Calculations on Ti$_{3}$HgC$_{2}$ (P6$_{3}$/mmc) with DFT (r2SCAN) yield a ΔE$_{f}$ of -0.8 eV/atom.

With DFT (r2SCAN), we obtain for MnAuSn (F-43m) a cell volume per atom of 21 Å3/atom.

With DFT (r2SCAN), we obtain for LiCa$_{3}$YMg$_{3}$S$_{8}$ (R$\bar{3}$m) a magnetic moment of 0.0 Bohr magnetons per atom.

Calculations on Pb$_{2}$ZrO$_{6}$ (P2$_{1}$/c) with hybrid DFT (HSE06) yield a calculated bandgap energy of 1.5 eV.

Calculations on the (11$\bar{3}$) surface of Ba$_{3}$Pt$_{2}$Bi$_{7}$ (P2/m) with r2SCAN+rVV10 yield a surface formation energy of 0.5 J/m2.

Calculations on Zr$_{36}$Cd$_{15}$In$_{3}$N$_{19}$ (P3m1) with DFT (r2SCAN) yield an energy above the convex hull of competing phases of 40 meV/atom and a DOS at the Fermi level of 0.38 per eV per atom.

Calculations on WSi$_{2}$P$_{4}$ (R3m) with DD-r2SCANH with spin-orbit coupling yield a DD-r²SCANH E$_{g}$(min. direct) − E$_{g}$(fundamental) of 0.00 eV.

Calculations on Sc$_{3}$SbSe$_{6}$ (C2/m) with r2SCAN+rVV10 yield a calculated bandgap energy of 1.6 eV.

Calculations on Y$_{2}$ThNi$_{2}$ (C2/m) with DFT (r2SCAN) yield a cell volume per atom of 23 Å3/atom.

Calculations on Cd$_{5}$OS$_{4}$ (I$\bar{4}$m2) with hybrid DFT (HSE06) yield a ΔE$_{f}$ of -0.8 eV/atom.

Calculations on the (010) surface of Ba2Au2Ge (Immm) with DFT (r2SCAN) yield a surface formation energy of 0.4 J/m2.

With DFT (r2SCAN), we obtain for Ba$_{2}$FeWO$_{8}$ (I$\bar{4}$) a maximum magnetic moment on an individual atom of 1.28 Bohr magnetons, a μ_0M_s of 0.00 T and a ferromagnetic stabilization energy relative to the lowest competing magnetic order of -1 meV per magnetic atom.